Calculated properties

According to HSE, tetragonal NaAlS2 [No. 96] has a calculated energy band gap of 4.54 eV.

At the HSE level, Ca2Al3As3S2 [Pmn21] shows a calculated energy band gap of 2.27 eV.

According to r²SCAN, Sr2BC2N2(CN) [Cmc21] has a calculated energy band gap of 1.21 eV.

At the HSE level, hexagonal Ag2Hf3O7 [No. 173] shows a calculated energy band gap of 3.68 eV.

At the HSE level, rhombohedral Cu3BS3 [No. 161] shows a calculated energy band gap of 1.51 eV.

At the r2SCAN+U level, cubic potassium ferrite [No. 227] shows a calculated energy band gap of 2.78 eV.

At the r²SCAN level, triclinic Li5Be2Cd3P5 [No. 1] (NM calculation) shows a calculated energy band gap of 1.56 eV.

At the HSE level, orthorhombic ordered Rb0.5K0.5AuTe [No. 38] shows a calculated energy band gap of 2.53 eV.